DFT results

[HSE06] HfTi2Al2, (100) film, roughly 7 angstroms thick, using the ordered phase's crystallographic axes, outermost aluminum atoms replaced by indium: DOS near EF (about ±0.2 eV) = 0.622 states/eV per atom
[r²SCAN] (1 0 0) NbW3Mo6 surface in P21/m, No. 11, slab thickness = 14.9 Å: DOS near EF (about ±0.2 eV) = 0.673 states/eV per atom
[r²SCAN] CrIr in Pmma: DOS near EF (about ±0.2 eV) = 0.828 states/eV per atom
[r²SCAN+D3(BJ)-ATM] (1 1 0) Sc4AuGa3 surface in P4/mmm, No. 123, slab thickness = 7.1 Å (remark: doubtful): DOS near EF (about ±0.2 eV) = 0.856 states/eV per atom
[TASK] La2Au2Ga in P4/mbm, (100) surface, 11.8 Å film: DOS near EF (about ±0.2 eV) = 0.683 states/eV per atom
[HSEsol] HfTi2C3 in I4/mmm, No. 139: DOS near EF (about ±0.2 eV) = 0.095 states/eV per atom
[PBEsol] MnRhTe, (110) film, roughly 11 angstroms thick, using the ordered phase's crystallographic axes, outermost manganese atoms replaced by nickel: DOS near EF (about ±0.2 eV) = 0.731 states/eV per atom, spin polarization around the Fermi energy = 23.04 %, maximum local spin moment = 3.543 Bohr magnetons
[r²SCAN+rVV10] La2PtSn2 in C2/m, (010) surface, 4.6 Å film: DOS near EF (about ±0.2 eV) = 0.654 states/eV per atom